Calculated properties

| Compound | Symmetry | System | Theory | Result |
|---|---|---|---|---|
| BaTe₃ (barium tritelluride) | P-42₁m | (201) slab, terminated by a half-occupied layer of Ba over 3 Te | r2SCAN+rVV10 | surface energy γ 0.51 J m-2 |
| La₂BC | C2/m | - | r2SCAN+rVV10 | ΔEf -0.40 eV per atom |
| rhombohedral barium metatitanate | - | V_Ba, growth conditions most conducive to defect formation | r2SCAN with HSE06 band edges | formation energy in the +2 charge state with the Fermi level at the valence band maximum 2.23 eV; formation energy in the +1 charge state with the Fermi level at the valence band maximum 2.98 eV; formation energy in the -2 charge state with the Fermi level at the valence band maximum 5.37 eV |
| GdNiP | P63/mmc | (0001) surface, ending in half a plane of Gd over NiP, pattern: 1 of 2 that end so | r2SCAN | surface energy γ 1.82 J m-2 |